Simulation summary

Compound  Space group  System  Method  Remark  Result
Cd₁₂Se₉Te₂S  Cm, #8  -  DFT-PBE  -  density 5.326 g/cm³; mean distance to the nearest neighbour 2.676 Å; lattice constant a 16.33 Å; lattice constant b 13.26 Å; lattice constant c 7.647 Å; β of the conventional cell 117.9 °
(111)-oriented Mg₃Bi surface  Pm3̄m, #221  15.8 Å thin film  PBE+D3(BJ)  doubtful  density of states within about 0.2 eV of the Fermi level 0.437 states/eV per atom
(010)-oriented GeSi₂N₄ surface  P2₁/m, #11  6.0 Å thin film  DFT-PBEsol  -  surface energy 2.5 J/m2
La₅YO₉  P3m1, #156  neutral lanthanum monovacancy (site 3 of 5), relative to the pure elements, supercell of 45 atoms  SevenNet-l3i5 (machine-learned potential)  -  formation energy 11.8 eV